{"formula": "Lu2ZrO5", "sg": "Cmcm, No. 63", "case": "(010) face, 10.9 Å thick film", "xc": "DFT (PBEsol)", "electron affinity [eV]": 3.26}
{"formula": "PbF3", "case": "(001)-oriented film, around 9 Å in thickness", "xc": "HSE06 hybrid DFT", "electron affinity [eV]": 5.54}